DFT results

elementary step *Al(Me-amd)(CH₃) → *Al(Me-amd) + *CH₃ over Al/Rh-terminated RhAl(110), Me-amd: N,N'-dimethylacetamidinate | r²SCAN+rVV10//rev-vdW-DF2 (remark: this method puts whole depositions too far uphill) | reaction energy for separately adsorbed reactants and products: -0.09 eV
the reaction Ru(acac)3* → Ru(CH3C(O)CC(CH3)O)(acac)2* + H* on Al-terminated RuAl(100), acac: acetylacetonate | rev-vdW-DF2 (remark: this method puts whole depositions too far uphill; close to its periodic image, so may depend on the cell's size) | reaction energy for separately adsorbed reactants and products: -2.51 eV
methylated amorphous SiO2 (a model of SiOCH), with 2.8 Si-CH3 and 1.4 OH per nm², reaction CoCp(CO)2 → Co(C5H5)(CO)* + CO (CoCp(CO)2 = dicarbonyl(cyclopentadienyl)cobalt), 1.45 nm² cell | rev-vdW-DF2//r²SCAN+rVV10 (remark: not checked against measurements; one patch of a glass that a learned potential made; the slab may have a lower form) | reaction energy to the adsorbed products, relative to the separated reactants: 1.29 eV | net reaction energy with reactants and products at infinite separation: 1.72 eV | byproduct desorption energy, E_des: 0.44 eV
reaction Rh(PF3)* → Rh* + PF3* on Rh(111) precovered with 3.0 PF3 per nm², surface cell area 1.01 nm² | r²SCAN+rVV10//rev-vdW-DF2 (remark: this method puts whole depositions too far uphill; the slab's lower magnetic state isn't used) | reaction energy for separately adsorbed reactants and products: -0.16 eV
clean Pt(111) surface, reaction HfCl4 → HfCl3* + Cl* at a full inhibitor layer of (dimethylamino)trimethylsilane (bound by SiMe3(NMe2) → SiC5H14N* + ½ H2; 1.8 per nm²), less one molecule per cell,, 1.67 nm² supercell | r²SCAN+rVV10 (remark: not checked against measurements) | reaction energy to the adsorbed products, relative to the separated reactants: -2.28 eV
reaction AlH(EtCp)* → Al(EtCp)* + H* on Al/Co-terminated CoAl(110) | rev-vdW-DF2 (remark: this method puts whole depositions too far uphill) | reaction energy for separately adsorbed reactants and products: -0.58 eV
elementary step CH₃C(O)CHC(CH₂)O* + * → CH₂C(O)CHC(CH₂)O* + H* on Ru(0001) | rev-vdW-DF2 (remark: not checked against measurements) | reaction energy for separately adsorbed reactants and products: -0.60 eV
the reaction SiClF3* → SiF3* + Cl* on Si-terminated NbSi2(10-12) | rev-vdW-DF2 (remark: not checked against measurements) | reaction energy for separately adsorbed reactants and products: -0.95 eV
Ir(111) with 3.9 Br per nm² on its terrace, etch step *IrBr2 + *Br → IrBr3(g) (the Ir is an adatom, and takes Br from the terrace), 1.02 nm² cell | r²SCAN+rVV10 (remark: not checked against measurements) | reaction energy with the products still adsorbed: 0.06 eV
C₂H₄* → CH₂CH* + H* on the Si-terminated CoSi₂(111) surface | optB88-vdW//rev-vdW-DF2 (remark: not checked against measurements) | reaction energy for separately adsorbed reactants and products: -0.20 eV
reaction Rh(CH2CHCH2)* → Rh* + CH2CHCH2* on Si-terminated MnP-type RhSi(011) (axes b < a < c) | RPBE//rev-vdW-DF2 (remark: this method puts whole depositions too far uphill) | reaction energy for separately adsorbed reactants and products: 0.77 eV
splitting of Al(CH₃)₂Cl* into co-products Al(CH₃)Cl* and CH₃* on the (321) face of molybdenum | optB88-vdW//rev-vdW-DF2 (remark: this method puts whole depositions too far uphill) | reaction energy for separately adsorbed reactants and products: -0.50 eV
amorphous MoO₃ with 4.1 × 10¹⁴ OH/cm² (model of Mo native oxide), reaction O-[C3H9Si]* + HfCl4 → O-HfCl3* + [C3H9Si]Cl at a full inhibitor layer of (dimethylamino)trimethylsilane (bound by SiMe3(NMe2) + H* → SiC3H9* + C2H7N; 2.7 per nm²), 1.46 nm² supercell | r²SCAN+rVV10 (remark: not checked against measurements; one patch of a glass that a learned potential made) | reaction energy to the adsorbed products, relative to the separated reactants: 0.45 eV | net reaction energy with reactants and products at infinite separation: 0.12 eV
amorphous Al2O3 with 7.2 OH per nm², reaction O-H* + MoCl5 → O-MoCl4* + HCl at a full inhibitor layer of pyrrole (bound by pyrrole + OH* → C4H4N* + H2O; 2.7 per nm²), less one molecule per cell,, 1.11 nm² cell | rev-vdW-DF2//r²SCAN+rVV10 (remark: not checked against measurements; one patch of a glass that a learned potential made; the separated products may be too high; the slab has a lower form) | net reaction energy with reactants and products at infinite separation: -0.86 eV
Ga₂O₃ with an amorphous structure, reaction Ga-O + H2O → Ga-OH + H-O of one molecule with one Ga-O bond, averaged over 3 representative bonds | r²SCAN on r²SCAN+rVV10 geometries (remark: the same calculation in r2SCAN+rVV10 missed its lab check on reaction energies; a learned potential made the glass; the search is unsure in glasses with a metal; many such bonds gave no path; at some sites the attacked bond doesn't fully break) | net reaction energy E_rxn (reference: molecule in vacuum and empty glass matrix, negative values favorable): -0.05 eV
Si(100)-(2×1), with one H on each dimer atom, etch step (*Ge)2(*GeH)SiH + F2(g) → (*Ge)2SiHF + *GeHF (F2 breaking the Si-Ge dimer bond; Ge in place of three of the site's Si neighbours), 1.18 nm² cell | rev-vdW-DF2//r²SCAN+rVV10 (remark: not checked against measurements) | ΔE from the separated reactants to the product: -6.72 eV | reaction energy from the separated reactants to the product, at the best site found: -6.86 eV
reaction cyclo[CH(SiCl3)CHCHCHCH]* → cyclo[CH(SiCl2)CHCHCHCH]* + Cl* on Ni/Si-terminated NiSi(010) (axes b < a < c) | RPBE//rev-vdW-DF2 (remark: not checked against measurements) | reaction energy for separately adsorbed reactants and products: -0.52 eV
OSG network (SiCOH) of composition Si₂₇C₁₈O₄₅H₅₄ with 1.5 silicon atoms per CH3 group, reaction Si-O + H2 → Si-H + H-O of one molecule with one Si-O bond, single site chosen for low product energy, bond length: 1.63 Å, attacked Si coordination: 3 O + 1 C, leaving O coordination: 2 Si, bond angle at that O: 140° | rev-vdW-DF2 on r²SCAN+rVV10 geometries (remark: the same calculation in r2SCAN+rVV10 missed its lab check on reaction energies; the glass is a bond-switching model) | net reaction energy E_rxn (reference: molecule in vacuum and empty glass matrix, negative values favorable): 0.80 eV
hybrid organosilica glass (SiCOH) with CH₂ substituted for one in four bridging oxygens (simulation cell Si₃₂C₁₆O₄₈H₃₂), reaction Si-O + H2O → Si-OH + H-O of one molecule with one Si-O bond, attack at the Si of one SiO3C1 unit, 1.63 Å bond picked for low saddle-point energy, leaving O shared by 2 Si with a bridging angle of 138° | PBE0-D3(BJ) on r²SCAN+rVV10 geometries (remark: the same calculation in r2SCAN+rVV10 missed its lab check on reaction energies; the glass is a bond-switching model) | net reaction energy E_rxn (reference: molecule in vacuum and empty glass matrix, negative values favorable): -0.24 eV
otherwise clean Si(001)-2×1, reaction H* + Br* → HBr(g) (recombinative desorption) at neighbouring atoms of two dimers in one row (Si-H and Ge-Br), 2.36 nm² cell | rev-vdW-DF2//r²SCAN+rVV10 (remark: not checked against measurements; a state with two lone dangling bonds may have a lower, spin-polarized form) | E_rxn to fully separated products: 1.88 eV
otherwise H-covered Ge(001) with a (2×1) reconstruction, reaction BH3(g) → BH2* + H* (dissociative adsorption) at the two atoms of one dimer (bare Ge and bare Ge), 2.56 nm² surface cell | RPBE//r²SCAN+rVV10 (remark: not checked against measurements; other bonds change too) | ΔE_rxn from the separated reactants to the product: -1.12 eV
CH₃C(CH₂)N* → CH₃CCH₂* + N* on ε-TaN(101̄1) (N-terminated) | r²SCAN+rVV10//rev-vdW-DF2 (remark: not checked against measurements) | reaction energy for separately adsorbed reactants and products: -0.15 eV
decomposition of the NO adsorbate to N and O adatoms on copper (111) | r²SCAN+rVV10//rev-vdW-DF2 (remark: not checked against measurements) | reaction energy for separately adsorbed reactants and products: -0.57 eV
the reaction Ti(NH3)F2* → TiF2* + NH3* on N/Ti-terminated TiN(100) | r²SCAN+rVV10//rev-vdW-DF2 (remark: this method puts whole depositions too far uphill) | reaction energy for separately adsorbed reactants and products: 0.20 eV
the reaction SiCl3OCH3* → SiCl2OCH3* + Cl* on Si-terminated TaSi2(10-12) | rev-vdW-DF2 (remark: not checked against measurements) | reaction energy for separately adsorbed reactants and products: -1.33 eV
surface reaction NiCl₂(ads) + H(ads) → NiCl(ads) + HCl(ads) on Al/Ni-terminated NiAl(110) | RPBE//rev-vdW-DF2 (remark: this method puts whole depositions too far uphill) | reaction energy for separately adsorbed reactants and products: 1.00 eV
the reaction SiClOH* → OH* + SiCl* on Si-terminated hexagonal MoSi2(10-11) | optB88-vdW//rev-vdW-DF2 (remark: not checked against measurements) | reaction energy for separately adsorbed reactants and products: -0.23 eV
the reaction H2* → 2 H* on Si-terminated NiSi2(111) | r²SCAN+rVV10//rev-vdW-DF2 (remark: not checked against measurements) | reaction energy for separately adsorbed reactants and products: -0.79 eV
a-HfO₂ with a surface OH coverage of 6.7 per nm², reaction O-H* + Hf(NMe2)4 → O-Hf(NMe2)3* + HNMe2 (Hf(NMe2)4 = tetrakis(dimethylamido)hafnium) at a full inhibitor layer of acetylacetone (enol) (bound by Hacac + OH* → C5H7O2* + H2O; 3.3 per nm²), 1.19 nm² supercell | optB88-vdW//r²SCAN+rVV10 (remark: not checked against measurements; a surface atom is drawn up, over an unknown barrier; one patch of a glass that a learned potential made) | reaction energy to the adsorbed products, relative to the separated reactants: 0.05 eV | net reaction energy with reactants and products at infinite separation: 0.29 eV
Al–N(CH₃)₃ bond cleavage in Al(N(CH₃)₃)* to give Al* + N(CH₃)₃* on the Al-terminated (110) surface of Al₃Ti | optB88-vdW//rev-vdW-DF2 (remark: this method puts whole depositions too far uphill) | reaction energy for separately adsorbed reactants and products: -0.18 eV
elementary step SiCl(CH₃)₃* + * → Si(CH₃)₃* + Cl* on Ni(111) | rev-vdW-DF2 (remark: not checked against measurements) | reaction energy for separately adsorbed reactants and products: -0.74 eV
the reaction Al(C2H5)3Cl* → Al(C2H5)2Cl* + C2H5* on Al/Ir-terminated IrAl(110) | RPBE//rev-vdW-DF2 (remark: this method puts whole depositions too far uphill; a bond is so stretched that an adsorbate may be little more than its pieces) | reaction energy for separately adsorbed reactants and products: -1.21 eV